DFT results

rev-vdW-DF2 gives Ru(PF3)4 adsorbed on Ru(0001) already carrying 3.8 N adatoms per square nanometre (1.59 nm² cell) (remark: this method missed its lab check on clean surfaces; an adsorbed state may be short-lived) a reaction energy to form it from solid ruthenium and gaseous HF, PH3 and H2 of -8.99 eV and a shift in adsorption energy vs. the clean surface (positive if weaker) of 0.47 eV.
HISS gives O vacancy in the vicinity of the a-InGaZnO4/a-HfO2 interface (0.7 Å into the amorphous InGaZnO4 from interface 1, at a site bonded to 1 Hf + 1 In + 1 Zn, Fermi level at the VBM of amorphous InGaZnO4, against O2 molecules) (remark: one site in one model; not checked against measurements) a formation energy, charge state 0 of 4.38 eV.
HSE06 (relaxed in HSE06) predicts that F_i in low-density a-InGaZnO4 (ρ = 5.24 g/cm³) (at a site where it rests at charge -1 as a fluoride ion, with F bonded to Ga at 1.85 Å, Zn at 2.17 Å, Fermi level at the conduction band minimum, against ½F2) (remark: a learned potential made the glass; not checked against measurements; one site in one model) has a formation energy of the defect in the -1 charge state of -3.64 eV.
optB88-vdW//rev-vdW-DF2 gives CH3C(CH3)NCHC adsorbate on CoSi2(111), Si-terminated (remark: the same calculation in rev-vdW-DF2 missed its lab check) an E_f [CH4(g)/NH3(g)/H2(g) reference] of 5.17 eV.
HSE predicts that interstitial O in amorphous In-Ga-Zn oxide (In:Ga:Zn = 3:2:1) (at a site where it rests at charge 0 as a peroxide ion, with O bonded to Ga at 1.86 Å, In at 2.18 Å, and O bonded to Ga at 2.16 Å, In at 2.17 Å, Fermi level at the conduction band minimum, against ½O2) (remark: a learned potential made the glass; not checked against measurements, and a related check on crystals missed; one site in one model) has a formation energy of the defect in the 0 charge state of 0.59 eV and a formation energy of the defect in the -2 charge state of -0.55 eV.
HSE predicts that interstitial H near the interface of amorphous Al2O3 on amorphous SiO2 (1.5 Å into the amorphous SiO2 from interface 2, bonded to 1 O at charge +1, bonded to 1 Al at charge -1, Fermi level at the VBM of amorphous Al2O3, against H2 molecules) (remark: one site in one model; its depth differs with its charge; not checked against measurements) has a formation energy, charge state -1 of 4.21 eV.
optB88-vdW//rev-vdW-DF2 predicts that Cp adsorbed on Al/Co-terminated CoAl(110) (remark: the same calculation in rev-vdW-DF2 missed its lab check) has a ΔE_form (ref. CH4(g) and H2(g)) of 4.77 eV.
r2SCAN+rVV10//rev-vdW-DF2 predicts that the cyclic fragment cyclo[C(CH3)(SiCl)CHCHCHCH] on the Si-terminated PtSi(011) slab (cell axes b < a < c) (remark: the same calculation in rev-vdW-DF2 missed its lab check; the surface itself rearranges) has a formation energy ΔE_f with respect to gaseous CH4, SiH4, HCl and H2 of 4.37 eV.
HISS predicts that an O vacancy near the interface in HfO2/SiO2/Si(001) (0.2 Å into the Si from interface 4, the lower (001) face of Si against SiO2, at a site bonded to 2 Si, Fermi level at the VBM of Si, against O2 molecules) (remark: one site in one model; not checked against measurements) has a formation energy, charge state 0 of 4.88 eV, a formation energy, charge state -1 of 7.85 eV and a formation energy, charge state -2 of 9.53 eV.
optB88-vdW//rev-vdW-DF2 gives SiH2OC(CH3)(CHC(CH3)(O)) adsorbed on Ru/Si-terminated CsCl-type RuSi(110) (remark: the same calculation in rev-vdW-DF2 missed its lab check) a formation energy ΔE_f with respect to gaseous CH4, H2O, SiH4 and H2 of 2.99 eV.
optB88-vdW//rev-vdW-DF2 gives Ta(CH3C(CH2)(CH3)N)(N(CH3)2)3 adsorbed on Si-terminated TaSi2(10-12) (remark: the same calculation in rev-vdW-DF2 missed its lab check) a reaction energy to form it from solid tantalum and gaseous CH4, NH3 and H2 of 5.07 eV.
HSE06 (relaxed in HSE06) predicts that interstitial H in amorphous In-Ga-Zn oxide (In:Ga:Zn = 5:1:3) (mean over sites, Fermi level at the conduction band minimum, against ½H2) (remark: a learned potential made the glass; not checked against measurements) has a formation energy of the defect in the +1 charge state of -1.00 eV and a ΔE_f for q = -1, considering only hydridic H for q = -1 of 1.37 eV.
RPBE//rev-vdW-DF2 gives BC(ads) on IrAl(110) with Al/Ir termination (remark: the same calculation in rev-vdW-DF2 missed its lab check) an E_f [BH3(g)/CH4(g)/H2(g) reference] of 1.81 eV.
DD-PBE0 gives one F atom replacing one O atom in amorphous Ga-Zn oxide (Ga:Zn atomic ratio 1:5) (at an O site originally bonded to Ga at 1.82 Å, Zn at 1.94 Å, Zn at 2.07 Å, Zn at 2.11 Å, Fermi level at the conduction band minimum, against ½F2 and ½O2) (remark: a learned potential made the glass; not checked against measurements; one site in one model; the ion has left its site, so it's more like an interstitial near a neutral vacancy) a formation energy of the defect in the -1 charge state of 0.12 eV.
rev-vdW-DF2 gives cyclo[CCCHCHCH] adsorbed on θ-phase CuAl2(001) with Al termination (remark: this method missed its lab check; the surface itself rearranges) a ΔE_form (ref. CH4(g) and H2(g)) of 5.50 eV.
RPBE//rev-vdW-DF2 gives BH adsorbed on Mo(110) precovered with 23.2 B per nm² (1.12 nm² cell) (remark: the same calculation in rev-vdW-DF2 missed its lab check on clean surfaces) a ΔE_form (ref. BH3(g) and H2(g)) of -1.90 eV and a shift in adsorption energy vs. the clean surface (positive if weaker) of -0.55 eV.